DFT results

PBEsol+D3(BJ) predicts that CsRbK2Au2P2 (Pm) has a ΔE_f of -0.50 eV per atom.